Computed values

SnPbTe₂ in R3̄m | HSE06 (remark: doubtful: it includes the strain energy of another functional's geometry) | ΔH_f -0.4 eV per atom
Sn4Se4S in Cm | PBEsol+D3(BJ) (remark: doubtful: it includes the strain energy of another functional's geometry) | ΔH_f -0.4 eV per atom
Mo₃Ta₅ in P4/mmm | r²SCAN | ΔH_f -0.2 eV per atom
CrTaN in P31m | HSE06 (remark: doubtful: it includes the strain energy of another functional's geometry) | ΔH_f -0.2 eV per atom
Cu₅AgNi₂ in Pmm2 | GAM (remark: doubtful: it includes the strain energy of another functional's geometry) | ΔH_f 0.1 eV per atom
CaBiS2Br in C2/m | r²SCAN | ΔH_f -1.5 eV per atom
V3PN in Cmcm | HSE06 (remark: doubtful: it includes the strain energy of another functional's geometry) | ΔH_f -1.1 eV per atom
CuAu₈Ge₂ in C2/m | r²SCAN | ΔH_f 0.1 eV per atom
Ca3SiO in Imma | PBEsol+D3 | ΔH_f -1.7 eV per atom
ZrHf₃S₈ in R3̄m | rev-vdW-DF2 | ΔH_f -1.7 eV per atom
CaSrSeS₃ in Aem2 | r²SCAN | ΔH_f -1.6 eV per atom
Cu₂ErSi₂ in I4/mmm | SOGGA (remark: doubtful: it includes the strain energy of another functional's geometry) | ΔH_f -0.6 eV per atom